Computed values

Calculations on YMg11Ag (No. 12) with r2SCAN yield a position of the reflectivity dip of 730 nm and a minimum reflectance of the dip of 73 %. Calculations on V3Mo2Rh (No. 123) with r2SCAN yield a position of the reflectivity dip of 450 nm and a minimum reflectance of the dip of 57 %. Calculations on CaC6 (P63/mmc) with r2SCAN yield a position of the reflectivity dip of 720 nm and a minimum reflectance of the dip of 66 %. With r2SCAN, we obtain for HfNiRhIn (No. 216) a position of the reflectivity dip of 590 nm and a minimum reflectance of the dip of 39 %. With r2SCAN, we obtain for Fe2RhAu (No. 123) a position of the reflectivity dip of 480 nm and a minimum reflectance of the dip of 56 %. With r2SCAN, we obtain for Sr2Pd6InSi (No. 12) a position of the reflectivity dip of 740 nm and a minimum reflectance of the dip of 48 %. Calculations on NiCu2Zn (No. 119) with r2SCAN yield a position of the reflectivity dip of 690 nm and a minimum reflectance of the dip of 62 %. Calculations on LaMgGa4 (No. 191) with r2SCAN yield a position of the reflectivity dip of 480 nm and a minimum reflectance of the dip of 57 %. Calculations on Y7S8 (No. 225) with r2SCAN yield a position of the reflectivity dip of 450 nm and a minimum reflectance of the dip of 3 %. Calculations on rutile-type OsO2 with r2SCAN yield a position of the reflectivity dip of 430 nm and a minimum reflectance of the dip of 3 %. With r2SCAN, we obtain for CaMgAg2Al2 (No. 164) a position of the reflectivity dip of 560 nm and a minimum reflectance of the dip of 52 %. Calculations on LaScMgIn (No. 216) with r2SCAN yield a position of the reflectivity dip of 520 nm and a minimum reflectance of the dip of 51 %. Calculations on CaPtGe3 (I4mm) with r2SCAN yield a position of the reflectivity dip of 550 nm and a minimum reflectance of the dip of 47 %. With r2SCAN, we obtain for Cu2BSe3 (No. 36) a position of the reflectivity dip of 670 nm and a minimum reflectance of the dip of 6 %. Calculations on Ba2LaSe3 (No. 164) with r2SCAN+rVV10 yield a position of the reflectivity dip of 600 nm and a minimum reflectance of the dip of 5 %. Calculations on YCu2Al2 (No. 139) with r2SCAN yield a position of the reflectivity dip of 400 nm and a minimum reflectance of the dip of 44 %. With r2SCAN, we obtain for Ca3YAl8 (No. 156) a position of the reflectivity dip of 630 nm and a minimum reflectance of the dip of 56 %. Calculations on LaCuAlSi2 (No. 119) with r2SCAN yield a position of the reflectivity dip of 520 nm and a minimum reflectance of the dip of 47 %. With r2SCAN, we obtain for Sc6SiP2Te3 (No. 12) a position of the reflectivity dip of 460 nm and a minimum reflectance of the dip of 35 %. With r2SCAN, we obtain for Cu3FeS4 (No. 215) a position of the reflectivity dip of 500 nm and a minimum reflectance of the dip of 15 %. Calculations on Co2WAl (No. 123) with r2SCAN yield a position of the reflectivity dip of 450 nm and a minimum reflectance of the dip of 48 %. With r2SCAN, we obtain for CaNi3PdB (P6/mmm) a position of the reflectivity dip of 720 nm and a minimum reflectance of the dip of 52 %. Calculations on ordered V3Ge0.5Si0.5 (No. 200) with r2SCAN yield a position of the reflectivity dip of 400 nm and a minimum reflectance of the dip of 57 %. With r2SCAN, we obtain for Sr3Zn2Ge4 (No. 12) a position of the reflectivity dip of 690 nm and a minimum reflectance of the dip of 40 %. Calculations on Zn3Al5 (P4/mmm) with r2SCAN yield a position of the reflectivity dip of 670 nm and a minimum reflectance of the dip of 80 %. With r2SCAN, we obtain for Sc2Ir5SiB2 (P4/mbm) a position of the reflectivity dip of 700 nm and a minimum reflectance of the dip of 42 %. With r2SCAN, we obtain for La3Rh2(CN)2N (No. 139) a position of the reflectivity dip of 730 nm and a minimum reflectance of the dip of 26 %. Calculations on Ca2Ni3PdP4 (No. 115) with r2SCAN yield a position of the reflectivity dip of 410 nm and a minimum reflectance of the dip of 31 %. With r2SCAN, we obtain for SrTaO3 (No. 74) a position of the reflectivity dip of 420 nm and a minimum reflectance of the dip of 1 %. Calculations on CaLaPdPt (No. 216) with r2SCAN yield a position of the reflectivity dip of 450 nm and a minimum reflectance of the dip of 40 %. Calculations on Rb2NiBr4Cl2 (No. 139) with r2SCAN+U+rVV10 yield a position of the reflectivity dip of 690 nm and a minimum reflectance of the dip of 4 %. Calculations on ordered Mg2In0.5Ga0.5 (No. 123) with r2SCAN yield a position of the reflectivity dip of 710 nm and a minimum reflectance of the dip of 16 %.